Simulation summary

Q: What does HSE06 give for the O-O pair (O(i)–O(i)) in low quartz (SiO2) (charge 0, spin 1, about C1 symmetry, nucleus: O with 1 O at 1.20 Å, part of the defect and with the most spin)?
A: The principal component of A(¹⁷O) with the smallest absolute value is 59.5 MHz, the ¹⁷O A-tensor eigenvalue of intermediate magnitude is -77.8 MHz, the ¹⁷O A-tensor eigenvalue of largest magnitude is -86.5 MHz and the core-polarization contribution to the ¹⁷O isotropic hyperfine coupling constant is 76.4 MHz.

Task: estimate the HSE06 result for the N-N pair (NO–NO) in ZnO (charge -1, spin 1/2, about Cs symmetry, nucleus: O with 4 Zn at 1.97 to 2.00 Å, 3.25 Å from the atom with the most spin, mean of 2 alike).
Answer: principal component of A(¹⁷O) with the smallest absolute value -1.02 MHz, ¹⁷O A-tensor eigenvalue of intermediate magnitude -1.05 MHz, ¹⁷O A-tensor eigenvalue of largest magnitude -8.85 MHz and core-polarization contribution to the ¹⁷O isotropic hyperfine coupling constant 2.13 MHz

Task: estimate the HSE06 result for interstitial Mo in monoclinic HfO2 (space group P21/c) (charge +1, spin 1/2, about C1 symmetry, nucleus: O with 4 Hf at 2.15 to 2.40 Å and 1 Mo at 2.20 Å, 2.2 Å from the atom with the most spin).
Answer: principal component of A(¹⁷O) with the smallest absolute value 0.78 MHz, ¹⁷O A-tensor eigenvalue of intermediate magnitude 1.81 MHz, ¹⁷O A-tensor eigenvalue of largest magnitude -5.80 MHz and core-polarization contribution to the ¹⁷O isotropic hyperfine coupling constant 0.94 MHz

Q: What does HSE06 give for the C interstitial (C(i)) in baddeleyite (ZrO2) (charge -1, spin 1/2, about C1 symmetry, nucleus: O with 4 Zr at 2.16 to 2.31 Å, 2.69 Å from the atom with the most spin) (remark: this charge is never the stable one)?
A: The principal component of A(¹⁷O) with the smallest absolute value is -13.9 MHz, the ¹⁷O A-tensor eigenvalue of intermediate magnitude is -13.9 MHz, the ¹⁷O A-tensor eigenvalue of largest magnitude is -31.1 MHz and the core-polarization contribution to the ¹⁷O isotropic hyperfine coupling constant is 4.38 MHz.